First-principles data

Formula; Case; Method; Remark; Energy change on reactive adsorption of the gas-phase molecule (negative if exothermic) [eV]
GaEt3 adsorbed on hydroxylated rutile SnO2(110), with 4.7 terminal OH and 4.7 bridging OH per nm²; coverage 0.78 per nm², reacted: split into GaC4H10 (on O) and C2H5 (on O), 1 Ga-C bond opened; rev-vdW-DF2//r2SCAN+rVV10; "not checked against measurements; electrons probably enter the slab's conduction band, so it's sensitive to the cell and method; depends on the slab's thickness; other products may be lower"; -1.88
SiH4 adsorbed on bare tetragonal W2N(001), of the β-Mo2N type; coverage 0.68 per nm², reacted: split into SiH (on W) and 3 × H (on W), 3 Si-H bonds opened; r2SCAN+rVV10; "this method missed its lab check; the surface is metastable, as it has a lower form"; -4.01
GeH4 on Mo(110) precovered with 0.5 ML O in threefold hollow sites, (2×1) cell; coverage 0.89 per nm², reacted: split into GeH3 (on Mo) and H (on Mo), 1 Ge-H bond opened; rev-vdW-DF2; "not checked against measurements; other products may be lower"; -1.31
Ta(NMe2)5 adsorbed on amorphous SiO2 with 4.1 OH per nm²; coverage 0.69 per nm², reacted: TaC10H31N5 (with H from the surface, on O); rev-vdW-DF2//r2SCAN+rVV10; "the same calculation in r2SCAN+rVV10 missed its lab check; one small patch, and a learned potential made the glass; the surface is metastable, as it has a lower form; other products may be lower"; -1.89
hexafluorobutadiene adsorbed on Si(100)-(2×1), with one NH2 and one H on each dimer, and every NH2 on the same side of the row; coverage 0.85 per nm², reacted: C4H4N2F6 (with H4N2 from the surface, on Si); HSE06-D3//r2SCAN+rVV10; "not checked against measurements; other products may be lower"; -1.10
Ti(OiPr)4 adsorbed on bare anatase TiO2(101); coverage 0.52 per nm², reacted: split into TiC9H21O3 (on O and Ti) and C3H7O (on Ti), 1 Ti-O bond opened; rev-vdW-DF2//r2SCAN+rVV10; "not checked against measurements; other products may be lower"; -2.58
HBr/Pt(111), clean surface; coverage 0.94 per nm², reacted: split into Br (on Pt) and H (on Pt), 1 Br-H bond opened; r2SCAN+rVV10; this method missed its lab check; -1.81
XeF2 on 1L h-BN, free-standing; coverage 0.74 per nm², reacted: split into Xe (unbound) and 2 × F (on B), 2 Xe-F bonds opened; r2SCAN+rVV10; "not checked against measurements; other products may be lower"; -0.52
EtCOOH adsorbed on bare CoSi2(111), ending in a Si-Co-Si trilayer; coverage 0.91 per nm², reacted: split into C3H5O (on Co and Si) and OH (on Si), 1 C-O bond opened; vdW-DF2; "not checked against measurements; other products may be lower"; -1.05
NiCp2 adsorbed on bare TiN(100); coverage 0.86 per nm², reacted: split into NiC5H5 (on N) and C5H5 (on Ti), 5 Ni-C bonds opened; vdW-DF2; "the same calculation in r2SCAN+rVV10 missed its lab check; other products may be lower"; -2.04
AsH3 adsorbed on W(110), with half a layer of O in threefold hollows (2×1); coverage 0.88 per nm², reacted: split into AsH2 (on W) and H (on W), 1 As-H bond opened; rev-vdW-DF2; "not checked against measurements; other products may be lower"; -1.57
SiHMe3 adsorbed on bare Ru(0001); coverage 0.99 per nm², reacted: split into SiC3H9 (on Ru) and H (on Ru), 1 Si-H bond opened; r2SCAN+rVV10; "this method missed its lab check; other products may be lower"; -2.14
AlMe3 adsorbed on bare α-Al2O3(0001); coverage 0.73 per nm², reacted: split into AlCH3 (on O) and 2 × CH3 (on Al), 2 Al-C bonds opened; ωB97M-V//r2SCAN+rVV10; "not checked against measurements; counts from the monomer, though the vapour can be largely dimers; other products may be lower"; -4.40
EtSH adsorbed on bare bixbyite Y2O3(111); coverage 0.52 per nm², reacted: split into C2H5S (on Y) and H (on O), 1 S-H bond opened; r2SCAN+rVV10; "not checked against measurements; other products may be lower"; -2.73
NO on clean C54-TiSi2(001); coverage 0.64 per nm², reacted: split into N (on Si and Ti) and O (on Si and Ti), 1 N-O bond opened; optB88-vdW; "not checked against measurements; the thin slab distorts; the surface is metastable, as it has a lower form; other products may be lower"; -6.69
hexafluorobutadiene adsorbed on hydroxylated monoclinic HfO2(-111), with 2.3 terminal OH, 2.3 bridging OH and 2.3 H2O per nm²; coverage 0.76 per nm², reacted: split into F (on Hf) and C4F5 (on O), 1 C-F bond opened; HSE06-D3//r2SCAN+rVV10; "not checked against measurements; other products may be lower"; -2.33
MeSH adsorbed on bare Rh(111); coverage 1.01 per nm², reacted: split into CH3S (on Rh) and H (on Rh), 1 S-H bond opened; r2SCAN+rVV10; "this method missed its lab check; other products may be lower"; -2.77
InMe3 adsorbed on bare Ge(100), with buckled dimers (p(2×2)); coverage 0.78 per nm², reacted: split into InC2H6 (on Ge) and CH3 (on Ge), 1 In-C bond opened; RPBE-D3//r2SCAN+rVV10; the same calculation in r2SCAN+rVV10 missed its lab check; -1.95
GaCl3/Cu(111), clean surface; coverage 1.14 per nm², reacted: split into GaCl (on Cu) and 2 × Cl (on Cu), 2 Ga-Cl bonds opened; r2SCAN+rVV10; "this method missed its lab check; counts from the monomer, though the vapour can be largely dimers"; -2.60
In(NMe2)3 adsorbed on hydroxylated bixbyite In2O3(111), with 3.4 bridging OH per nm²; coverage 0.56 per nm², reacted: InC6H19N3 (with H from the surface, on In and O); rev-vdW-DF2//r2SCAN+rVV10; "not checked against measurements; counts from the monomer, though the vapour can be largely dimers; other products may be lower"; -2.76
bare Ti(0001) with adsorbed AlMe2Cl; coverage 0.84 per nm², reacted: split into AlCH3 (on Ti), CH3 (on Ti) and Cl (on Ti), 1 Al-C and 1 Al-Cl bonds opened; r2SCAN+rVV10; "this method missed its lab check; the slab's magnetism is unchecked; the slab's magnetism is probably much exaggerated; counts from the monomer, though the vapour can be largely dimers; other products may be lower"; -4.25
F2 adsorbate on a clean amorphous InGaZnO4 substrate; coverage 0.86 per nm², reacted: split into F (on Ga and Zn) and F (on Zn), 1 F-F bond opened; r2SCAN+rVV10; "not checked against measurements; one small patch, and a learned potential made the glass; other products may be lower"; -4.46
Co(CO)3(NO)/Ir(111), clean surface; coverage 0.98 per nm², reacted: split into CoC2NO3 (on Ir) and CO (on Ir), 1 Co-C bond opened; r2SCAN+rVV10; "this method missed its lab check; other products may be lower"; -3.99
GaMe3 adsorbed on Si0.5Ge0.5(100)-(2×1), with one H on each dimer atom; coverage 0.82 per nm², reacted: split into GaC2H6 (on Ge) and CH3 (on Si), 1 Ga-C bond opened; HSE06-D3//r2SCAN+rVV10; "not checked against measurements; one random arrangement of the alloy; other products may be lower"; -0.95
InMe3 adsorbed on amorphous Si3N4 with 4.3 NH2 and 4.3 NH per nm²; coverage 0.86 per nm², reacted: split into InC2H6 (on N) and CH3 (on Si), 1 In-C bond opened; ωB97M-V//r2SCAN+rVV10; "not checked against measurements; one small patch, and a learned potential made the glass; the surface is metastable, as it has a lower form; other products may be lower"; -2.45
adsorbed H2 on an isolated S-deficient MoS2 monolayer, one out of every 16 upper-face S atoms being absent; coverage 0.72 per nm², reacted: split into 2 × H (on Mo), 1 H-H bond opened; rev-vdW-DF2//r2SCAN+rVV10; "not checked against measurements; other products may be lower"; -0.19
SiH2/NiSi(010), clean surface, Pnma setting (b shortest); coverage 0.89 per nm², reacted: split into SiH (on Ni and Si) and H (on Ni), 1 Si-H bond opened; RPBE; "not checked against measurements; the thin slab distorts; the surface is metastable, as it has a lower form; other products may be lower"; -3.48
Ta(NMe2)5 adsorbed on bare β-Ga2O3(010); coverage 0.73 per nm², reacted: split into TaC8H24N4 (on Ga and O) and C2H6N (on Ga), 1 Ta-N bond opened; ωB97M-V//r2SCAN+rVV10; "not checked against measurements; the surface is metastable, as it has a lower form; other products may be lower"; -5.86
RuO4 on bare θ-TaN(0001) with an Ta outermost layer; coverage 1.12 per nm², reacted: split into Ru (on Ta) and 4 × O (on Ta), 4 Ru-O bonds opened; rev-vdW-DF2; "the same calculation in r2SCAN+rVV10 missed its lab check; the surface is metastable, as it has a lower form; other products may be lower"; -18.83